Calculated properties

With LAK on r2SCAN geometries, we obtain for a Ga atom (bonded to 4 O; 3.43 Å from the defect) at interstitial H (charge -1; as a hydroxyl; nearest metals Zn at 2.2 Å, Zn at 2.4 Å, In at 2.8 Å, Ga at 2.9 Å and Zn at 3.1 Å) in amorphous form of InGaZnO4 (remark: such values missed their lab check; a learned potential made the glass; metals trap two of the electrons, and in HSE06 such forms are almost never as stable as charge +1; includes a lasting rearrangement of the glass) a quadrupole interaction constant C_Q of the ⁷¹Ga nucleus of -13.8 MHz.